Computed values

We ran rev-vdW-DF2 on the reaction Al(C2H5)3* → Al(C2H5)2* + C2H5* on Al/Ni-terminated NiAl(110) precovered with 2.1 PF3 per nm² (0.94 nm² cell) and found that its Al-C distance in the transition state (breaking bond) is 2.81 Å, its magnitude of the transition state's imaginary frequency (rigid slab) is 21 cm-1, its net Bader charge on the adsorbate in the transition state is -0.03 e and its zero-point correction to the forward barrier is -0.03 eV.